Computed values

Within HSE, I substituting for Te (site 5 of 5) in Be3Zn3SeTe5 [P3m1] (1 in 15) (remark: doubtful) is found to have a M$_{tot}$ per cell of 0.500 Bohr magnetons and a highest spin moment of any atom of 0.031 Bohr magnetons.

Within r²SCAN, a $\mathrm{Zr_{La}}$ center in Na$_2$LaBiTe$_4$ [P2/m] (1 out of 4) is found to have a M$_{tot}$ per cell of 1 Bohr magnetons and a highest spin moment of any atom of 0.658 Bohr magnetons.

A $\mathrm{S_{O}}$ center (next to 1 V) in CaV$_2$O$_5$ [Pmmn] (1 out of 20) was studied in r²SCAN (remark: not the ground state), where its M$_{tot}$ per cell equals 8 Bohr magnetons and its highest spin moment of any atom equals 0.943 Bohr magnetons.

Within mBEEF, a neutral $\mathrm{Sc_{i}}$ center in ScGaAlN$_3$ [Cmc2$_1$] (24 atoms per supercell) is found to have a M$_{tot}$ per cell of 1 Bohr magnetons and a highest spin moment of any atom of 0.144 Bohr magnetons.

A $\mathrm{Na_{Sr}}$ center (site 2 of 2) in pseudowollastonite-type SrSiO$_3$ (1 out of 6) was studied in r2SCAN+rVV10, where its M$_{tot}$ per cell equals 1 Bohr magnetons and its highest spin moment of any atom equals 0.097 Bohr magnetons.

Within r²SCAN, a $\mathrm{Pb_{Al}}$ center in sodalite-type Cd$_4$Al$_6$O$_{12}$Te (1 out of 12) is found to have a M$_{tot}$ per cell of 1 Bohr magnetons and a highest spin moment of any atom of 0.147 Bohr magnetons.

Bi substituting for Hg (site 2 of 2) in MgHgZnS3 [P3m1] (1 in 8) was studied in GGA-PBEsol (remark: doubtful: the moment doesn't fit the electron count, so bands are partly filled on this k-mesh), where its M$_{tot}$ per cell equals 0.539 Bohr magnetons and its highest spin moment of any atom equals 0.035 Bohr magnetons.

Within r²SCAN, a $\mathrm{Bi_{Ni}}$ center in Mg$_3$NiO$_4$ [Pm$\bar{3}$m] (1 out of 8) (remark: doubtful: the moment doesn't fit the electron count, so bands are partly filled on this k-mesh) is found to have a M$_{tot}$ per cell of 1.518 Bohr magnetons and a highest spin moment of any atom of 1.519 Bohr magnetons.

A neutral $\mathrm{Ca_{i}}$ center in Ca$_2$MnBr$_6$ [P$\bar{3}$1m] (27 atoms per supercell) was studied in r²SCAN, where its M$_{tot}$ per cell equals 13 Bohr magnetons and its highest spin moment of any atom equals 4.602 Bohr magnetons.

Within GGA-PBEsol, Nb substituting for Hf in a sheet of HfSHBr (1 in 9) is found to have a M$_{tot}$ per cell of 1 Bohr magnetons and a highest spin moment of any atom of 0.553 Bohr magnetons.

I substituting for Se in Cs4KCuO2Se [P4/mmm] (1 in 4) was studied in r2SCAN+D4 (remark: doubtful: the moment doesn't fit the electron count, so bands are partly filled on this k-mesh), where its M$_{tot}$ per cell equals 0.750 Bohr magnetons and its highest spin moment of any atom equals 0.010 Bohr magnetons.

A neutral Ag vacancy in a sheet of Ag2RuBr6 (36-atom cell) was studied in GGA-PBEsol, where its M$_{tot}$ per cell equals 9 Bohr magnetons and its highest spin moment of any atom equals 1.104 Bohr magnetons.

H substituting for O (4-fold site) in HfO2 [Pca21] (6.25% H) was studied in AM05, where its M$_{tot}$ per cell equals 0.998 Bohr magnetons and its highest spin moment of any atom equals 0.180 Bohr magnetons.

A neutral $\mathrm{V_{N}}$ center in Ga$_2$AlBN$_4$ [P$\bar{4}$2m] (32 atoms per supercell) was studied in r²SCAN, where its M$_{tot}$ per cell equals 1 Bohr magnetons and its highest spin moment of any atom equals 0.170 Bohr magnetons.

A neutral O vacancy (site 4 of 4) in Ag3MnP2O8 [P-1] (42-atom cell) was studied in PBEsol+U, where its M$_{tot}$ per cell equals 12 Bohr magnetons and its highest spin moment of any atom equals 3.889 Bohr magnetons.

A neutral $\mathrm{V_{Mn}}$ center in Ca$_2$MnO$_4$ [Cmce] (28 atoms per supercell) was studied in r²SCAN (remark: not the ground state), where its M$_{tot}$ per cell equals 9.001 Bohr magnetons and its highest spin moment of any atom equals 2.699 Bohr magnetons.

Within GGA-PBEsol, a $\mathrm{Cu_{Co}}$ center in Mn$_2$CoAl [F$\bar{4}$3m] (12.5% Cu doping) (remark: doubtful: the moment doesn't fit the electron count, so bands are partly filled on this k-mesh) is found to have a M$_{tot}$ per cell of 14.12 Bohr magnetons and a highest spin moment of any atom of 2.425 Bohr magnetons.

Within r²SCAN, a $\mathrm{C_{P}}$ center (4-fold site) in RbKAuP [Amm2] (1 out of 8) is found to have a M$_{tot}$ per cell of 1 Bohr magnetons and a highest spin moment of any atom of 0.372 Bohr magnetons.

A $\mathrm{Ta_{In}}$ center in chalcopyrite AgInS$_2$ [I$\bar{4}$2d] (1 out of 8) was studied in r²SCAN (remark: doubtful: the moment doesn't fit the electron count, so bands are partly filled on this k-mesh), where its M$_{tot}$ per cell equals 1.778 Bohr magnetons and its highest spin moment of any atom equals 0.849 Bohr magnetons.

A $\mathrm{Sn_{As}}$ center in tilasite (CaMgAsO$_4$F) (1 out of 4) was studied in DFT-LDA, where its M$_{tot}$ per cell equals 1 Bohr magnetons and its highest spin moment of any atom equals 0.502 Bohr magnetons.

A neutral $\mathrm{V_{Mn}}$ center in Cs$_2$NaMnH$_6$ [P$\bar{3}$m1] (60 atoms per supercell) was studied in MGGAC, where its M$_{tot}$ per cell equals 13 Bohr magnetons and its highest spin moment of any atom equals 3.156 Bohr magnetons.

P substituting for Se (site 2 of 4) in InGa3Se4 [Pmm2] (1 in 16) was studied in N12 (remark: doubtful: the moment doesn't fit the electron count, so bands are partly filled on this k-mesh), where its M$_{tot}$ per cell equals 0.564 Bohr magnetons and its highest spin moment of any atom equals 0.106 Bohr magnetons.

A neutral $\mathrm{V_{Sn}}$ center in Sr$_2$PbSnO$_6$ [P2$_1$/c] (40 atoms per supercell) was studied in DFT-LDA, where its M$_{tot}$ per cell equals 3.999 Bohr magnetons and its highest spin moment of any atom equals 0.529 Bohr magnetons.

Within N12, a $\mathrm{Zn_{Ga}}$ center in GaAl$_2$BN$_4$ [I$\bar{4}$] (1 out of 5) is found to have a M$_{tot}$ per cell of 0.986 Bohr magnetons and a highest spin moment of any atom of 0.119 Bohr magnetons.

A neutral $\mathrm{Mo_{Cr}}$ center in CrMoF$_6$ [R$\bar{3}$] (32 atoms per supercell) was studied in r²SCAN, where its M$_{tot}$ per cell equals 24 Bohr magnetons and its highest spin moment of any atom equals 2.631 Bohr magnetons.

A $\mathrm{Re_{Zn}}$ center in ZnAl$_2$O$_4$ spinel (1 out of 8) was studied in mTASK, where its M$_{tot}$ per cell equals 5 Bohr magnetons and its highest spin moment of any atom equals 4.257 Bohr magnetons.

Within r2SCAN+D4, a $\mathrm{Bi_{Zn}}$ center (site 4 of 4) in Mg$_4$Zn$_4$S$_7$Se [P3m1] (1 out of 12) is found to have a M$_{tot}$ per cell of 1 Bohr magnetons and a highest spin moment of any atom of 0.320 Bohr magnetons.

A neutral $\mathrm{Sr_{i}}$ center in Sr$_2$Zn$_2$Sb$_2$O [P6$_3$/mmc] (42 atoms per supercell) was studied in r²SCAN (remark: doubtful), where its M$_{tot}$ per cell equals 0.378 Bohr magnetons and its highest spin moment of any atom equals 0.009 Bohr magnetons.

Within GGA-PBEsol, K$_5$SrNa$_2$Ag$_4$As$_4$ [P1] (near configuration) (remark: doubtful) is found to have a M$_{tot}$ per cell of 0.040 Bohr magnetons.

A $\mathrm{Sn_{V}}$ center in MnBiVO$_5$ [P$\bar{1}$] (1 out of 4) was studied in r²SCAN, where its M$_{tot}$ per cell equals 1 Bohr magnetons and its highest spin moment of any atom equals 4.237 Bohr magnetons.

A neutral $\mathrm{V_{Cd}}$ center in K$_4$CdBr$_6$ [R$\bar{3}$c] (44 atoms per supercell) was studied in r2SCAN+D3(BJ)-ATM, where its M$_{tot}$ per cell equals 2 Bohr magnetons and its highest spin moment of any atom equals 0.204 Bohr magnetons.

A neutral $\mathrm{V_{In}}$ center (site 1 of 4) in In$_4$S$_3$Se$_3$ [Cm] (30 atoms per supercell) was studied in r²SCAN, where its M$_{tot}$ per cell equals 1 Bohr magnetons and its highest spin moment of any atom equals 0.396 Bohr magnetons.